Ga3SiSr (I4mm, #107) by LAK => volume 21 Å³ per atom
ordered CdBr0.25Cl1.75 (Pm, #6) by PET-OMAD-S+D3(BJ) (machine-learned potential) => volume 24 Å³ per atom
ordered In0.5Al0.5N (P3m1, #156), uniaxial [1-100] strain of -0.8% by r2SCAN => volume 13 Å³ per atom
CdF3In (Pm-3m, #221) by vdW-DF-cx => volume 17 Å³ per atom